DFT results

According to DFT (r2SCAN), an Al dopant on a Si site paired with a Mg dopant on a Si site (AlSi–MgSi) in low quartz (SiO2) (remark: Al_Si–Mg_Si(-3) may not be converged) has a complex binding energy for (Al_Si–Mg_Si)³⁻ from Al_Si⁻ + Mg_Si²⁻ (positive = bound) of -2.17 eV.
At the DD-RSH-CAM level, a Ni dopant on a Mg site (Ni_Mg) in Ag1 Mg1 O4 V1 (Pnma) (remark: further charges may be stable) shows a trap level E_t − E_v (0/+) of 0.22 eV and a trap depth E_c − E_t (0/+) of 5.02 eV.
According to r²SCAN+rVV10, the (0001) surface of Sr2N (R-3m) (ending in Sr over N) has a shift of the outer Sr atoms toward the vacuum, relative to the slab midplane of -0.07 angstrom.
According to hybrid DFT (HSE06), Mg on Cu's site in Cu2InGaO4 (P-3m1) has a trap level E_t − E_v (0/+) of 1.79 eV and a trap depth E_c − E_t (0/+) of 0.07 eV.
According to DFT (r2SCAN), a (10-10)-oriented N1 Ta2 surface (P-31m) (top layer a half-occupied layer of N1 Ta2, then N1 Ta2) has a shift of the outer Ta atoms toward the vacuum, relative to the slab midplane of -0.23 angstrom and a shift of the outer N atoms toward the vacuum, relative to the slab midplane of -0.05 angstrom.
At the hybrid DFT (HSE06) level, a F dopant on an O site (FO) in Ba1 Mg1 O2 (Cmcm) (Wyckoff 4c, x = 0, y = 0.69, z = 0.25) shows a trap level E_t − E_v (0/+) of 4.65 eV and a trap depth E_c − E_t (0/+) of 0.03 eV.
At the r²SCAN with HSE06 band edges level, a N dopant on an O site (NO) in Bi6 O20 P4 Sr1 (P-1) (Wyckoff position 2i (0.32, 0.91, 0.9)) (remark: further charges may be stable) shows a trap level E_t − E_v (-/3+) of 1.62 eV and a trap depth E_c − E_t (-/3+) of 3.31 eV.
According to DFT (r2SCAN), an isolated Si impurity in Hf1 Ni2 Sb1 (P63/mmc) (remark: it replaces Sb; with a chemical potential of -0.44 eV for the replaced atom) has an enthalpy of dissolution of the solute from its elemental form of -1.19 eV.
At the hybrid DFT (HSE06) level, O7 Sn2 Ti2 Zn1 (C2/c) shows a calculated bandgap in the monolayer limit of 4.70 eV.
At the r²SCAN with HSE06 band edges level, Ba1 Cu1 F1 Se1 (P4/nmm) shows an n-type Fermi-level limit below the conduction band edge of 1.83 eV.
At the hybrid DFT (HSE06) level, a F dopant on an O site (FO) in O3 Pb1 Zr1 (Pbam) (Wyckoff site 4g, x = 0.2, y = 0.9, z = 0) (remark: further charges may be stable) shows a trap level E_t − E_v (-/+) of 3.63 eV and a trap depth E_c − E_t (-/+) of 0.26 eV.
At the DFT (r2SCAN) level, Ru_i diffusion in bixbyite Y2O3 (Ia-3) (+2 charge state) (remark: At the highest saddle the closed shell isn't the lowest electronic state; If the spin changes on the way, to 2 unpaired electrons, the barrier in r2SCAN could be as low as 3.00 eV; If the spin changes on the way, to 2 unpaired electrons, the barrier in HSE06 could be as low as 3.08 eV; If the spin changes on the way, to 4 unpaired electrons, the barrier in r2SCAN in the smaller cell could be as low as 3.35 eV) shows a barrier to long-range migration in three dimensions of 3.83 eV.
According to r²SCAN+rVV10, a neutral Sn vacancy in Ag2BeSnSe4 (I-4) (Sn-rich) has an E_f of 3.61 eV.
According to DFT (r2SCAN), a (10-11)-oriented Ga2 La2 Ni1 Pd3 surface (P3m1) (top layer La, then Pd and Pd) has a WF of 2.80 eV.
At the DFT (r2SCAN) level, a (111)-oriented C15 LaRu2 surface (Fd-3m) (top layer a half-occupied layer of Ru, then La) shows a WF of 2.44 eV.
At the hybrid DFT (HSE06) level, a (-112)-oriented ordered GeSe0.25S0.75 surface (P-1) (top layer 2 S, then Se, from the bulk band edges) shows an ionization potential of 5.55 eV.